DFT results

MACE-MPA-0+D3(BJ) (machine-learned potential) run on Ba2MgBi2 (space group Cmc21), (110) surface, 14.4 Å film finished: surface energy = 0.76 J/m2